Computed values

Formula; Space group; Case; Functional; Remark; Result
Au4AgBa2Sb3; C222; -; MS-PBEl; -; mean density of states in a window of roughly ±0.4 eV centred on E_F 0.308 states/eV per atom
Nb2CSe2; R-3m; freestanding sheet, 3-layer; LDA (VWN); -; mean density of states in a window of roughly ±0.2 eV centred on E_F 0.238 states/eV per atom
ordered In0.5Ga0.5Se; Pmm2; Pb substitutional on Ga (PbGa) (site 2 of 2), site fraction 1/8; rVV10; doubtful; "total spin moment m_s of the cell 0.222 Bohr magnetons; largest local magnetic moment (spin contribution) 0.034 Bohr magnetons"
CaPdPtGe2; I-4m2; neutral Pt vacancy, 25-atom cell, from the pure elements; PBEsol; -; formation enthalpy 1.4 eV
Ru7Mo3Ti3; R3m; -; PBEsol; -; mean density of states in a window of roughly ±0.4 eV centred on E_F 1.214 states/eV per atom
Al4Co; I4/mmm; Ga substitutional on Al (GaAl) (12-fold site), site fraction 1/36; r2SCAN+SOC; -; mean density of states in a window of roughly ±0.4 eV centred on E_F 0.404 states/eV per atom
Cu6TiY; Pmm2; -; PBEsol; -; atomic volume 14 Å3/atom
IrKS2; R-3m; neutral K vacancy (VK), 28 atoms per supercell, pure elements as reference; LDA; doubtful: it includes the strain energy of another functional's geometry; formation enthalpy 2.3 eV
Al3La9O2; P-3m1; C substitutional on O (CO), site fraction 1/4; r2SCAN+D3(BJ)-ATM; -; mean density of states in a window of roughly ±0.4 eV centred on E_F 0.810 states/eV per atom
GaNa4I5; C2/m; (100)-oriented surface, slab thickness = 13.1 Å; HSE06; -; calculated minimum direct band gap 3.669 eV
GaCdAsS; R3m; (11-20)-oriented surface, slab thickness = 12.1 Å; MS-B86bl; -; CBM depth below vacuum 3.8 eV
hexagonal GaYO3; P6_3cm; Se substitutional on O (SeO) (site 3 of 4), site fraction 1/18; HSE06; -; "average nearest-neighbor distance at the doped site 2.285 Å; change in average atomic volume 5.357 %"